First-principles data

crystal & symmetry & case & theory & remark & result & experiment \\
\hline
Ca2PtH2 & I4/mmm & - & HSE & - & calculated electronic band gap 0.00 eV & - \\
tetragonal ScHfAu$_4$ & P4/mmm, tetragonal & (110) surface & r²SCAN & - & work function φ 4.45 eV & - \\
La5Mo2O12 & C2 & - & r2SCAN+U & - & net magnetization 0.00 μB per atom & - \\
RuTa$_{2}$CsTe$_{2}$Se & P2$_{1}$/m, No. 11 & - & r²SCAN & - & spin polarization of the current (negative for minority spin) 0.00 %; min. plasma freq. over all directions 0.21 eV; largest r2SCAN plasma frequency ω$_p$ over all directions 2.55 eV; electron mean free path–resistivity product λρ_0 81.8 10⁻¹⁶ Ω m²; ρ$_{0λ}$ along the optimal transport axis 29.0 10⁻¹⁶ Ω m²; v$_F$ (rms) 3.27 10⁵ m/s & - \\
NaSc2PS2 (01-12) surface & P-3m1 & - & r2SCAN+rVV10 & - & IP 4.67 eV & - \\
Ba2InHO3 & P4/nmm & - & HSE & - & calculated direct gap E$_g$^dir 4.01 eV; ρ 5.92 g/cc; energy relative to the most stable decomposition products 72 meV atom⁻¹ & - \\
tetragonal ScZrN$_2$ & P4/mmm, tetragonal & spin-orbit: if heavy & r²SCAN & - & minimum over directions of the phonon-limited resistivity ρ at 300 K (r2SCAN, with SOC correction if any) 10.12 μΩ-cm; maximum-to-minimum directional resistivity ratio from r2SCAN with any spin-orbit coupling correction 1.09; ρ$_{ph}$(77 K) from Ziman's formula (r2SCAN, with any SOC correction) 0.56 μΩ-cm; phonon-limited temperature coefficient of resistivity α (300 K) 0.482 % per K; Drude relaxation time at 300 K (r2SCAN, with any spin-orbit correction) 10.3 fs; plasma frequency (r2SCAN, with any SOC correction) 6.65 eV & - \\
tetragonal ZnSnTeO$_6$ & P4$_2$nm, tetragonal & - & r²SCAN & - & G 89 GPa; Young modulus 230 GPa & - \\
cubic Zr$_3$Sn & Pm$\bar{3}$m, cubic & - & r2SCAN with the coupling to phonons & - & electronic heat capacity coefficient γ$_{el}$ (r2SCAN functional) 17.92 mJ/(mol K²) & - \\
monoclinic Ca$_4$LaBiTa$_2$O$_{12}$ & P2$_1$, monoclinic & - & r²SCAN & - & calculated electronic band gap 4.24 eV & - \\
NF3·3HF & R-3 & - & the Bethe-Salpeter equation for an X-ray absorption spectrum (on r2SCAN's bands) & - & N K-edge XANES first-peak cross section (BSE) 25.07 Mb & - \\
orthorhombic Ga$_4$Al$_2$P$_4$S$_3$ & Imm2, orthorhombic & - & r2SCANh, of the electrons alone, at long wavelengths & - & optical birefringence 0.120; optical refractive index 2.573 & - \\
orthorhombic BaGaON & Pbca, orthorhombic & - & r²SCAN & - & E$_f$ -1.50 eV per atom & - \\
triclinic La$_3$Mo$_4$O$_{12}$ & P1, triclinic & - & r2SCAN+U & - & highest magnetic moment on any atom 1.61 μ_B; μ$_{0M}$ 0.00 T; FM stabilisation energy against the most favourable competing order -55 meV per magnetic atom & - \\
trigonal GeSi & P$\bar{3}$m1, trigonal & temperature: 300 & Boltzmann equation in PET-MAD, on a structure that the potential relaxed and DFT didn't & - & directionally averaged lattice contribution to the thermal conductivity at 300 K (MLFF + BTE) 33.14 W/m·K; Tr(κ$_L$)/3 of the isotope-pure crystal at 300 K from the phonon Boltzmann equation with an ML interatomic potential 37.08 W/m·K; mean relative phonon linewidth at 300 K (BTE, machine-learning potential) 0.37 %; κ$_C$/(κ$_P$ + κ$_C$) at 300 K (phonon BTE, ML potential) 2.88 %; Γ$_{4ph}$/Γ$_{total}$ of heat-carrying modes (300 K, BTE, ML potential) 6.9 %; mean free path above which phonons carry half of the heat at 300 K (Boltzmann transport, machine-learned potential) 107.5 nm & - \\
hexagonal Tb$_2$Fe$_{12}$As$_7$ & P$\bar{6}$, hexagonal & double counting: fixed, bands: r2scan, kelvin: 600 & r2SCAN+DMFT at 600 K with a fixed double counting, paramagnetic, with an assumed rate for phonons & - & ρ(T = 600 K) calculated within DMFT 198 μΩ-cm; paramagnetic-state thermoelectric power at 600 K from dynamical mean-field theory 7 uV/K & - \\
trigonal sodium sulfite & P$\bar{3}$, trigonal & - & r2SCAN+rVV10 & - & E$_f$ -1.87 eV per atom & formation enthalpy = -261.2 kcal/mol, or -1.888 eV/atom (291 K) \\
cubic NaAc$_3$GeTe$_3$ & Pm$\bar{3}$m, cubic & - & Boltzmann transport with scattering in proportion to the density of states (r2SCAN's bands fitted to HSE06's, with spin-orbit coupling) & - & thermopower of the undoped material at 300 K with DOS-proportional scattering -2 uV/K; Seebeck coefficient at 300 K and an electron concentration of 10²⁰ cm⁻³ with a scattering rate proportional to the density of states -11 uV/K; Seebeck coefficient at 300 K and a hole concentration of 10²⁰ cm⁻³ (scattering rate proportional to the DOS) 17 uV/K & - \\
rhombohedral lanthanum oxyfluoride & R$\bar{3}$m, rhombohedral & - & r²SCAN & - & compression modulus 119 GPa & - \\
Ga4Si2As2TeSe3 & P3m1 & - & vdW-DF3-opt2 & - & net magnetization 0.00 μB per atom & - \\
tetragonal MgBi$_2$ & I4$_1$22, tetragonal & - & r2SCAN+rVV10 & - & calculated electronic band gap 0.21 eV & - \\
monoclinic erbium nickelate & P2$_1$/c, monoclinic & - & r2SCAN+U & without scattering by spins & κ$_L$ along a at 300 K (BTE, r2SCAN+U) 6.22 W/m·K; r2SCAN+U phonon thermal conductivity in the b direction at 300 K from the Boltzmann transport equation 7.15 W/m·K; κ$_L$ along c at 300 K (r2SCAN+U, phonon BTE) 6.72 W/m·K; phonon thermal conductivity κ$_{ph}$ in the direction where it is highest, from the Boltzmann equation with r2SCAN+U at 300 K 7.15 W/m·K; average κ$_L$ at 300 K without isotope scattering (r2SCAN+U, phonon BTE) 6.87 W/m·K & - \\
hexagonal Nb$_5$MoB$_{12}$ & P6/mmm, hexagonal & (10$\bar{1}$6) surface & r²SCAN & - & work function φ 4.43 eV & - \\
BeSiS3 & Pmna & - & r²SCAN & - & highest principal lattice thermal conductivity (LTC) at 300 K from an r2SCAN phonon BTE calculation 11.51 W/m·K & - \\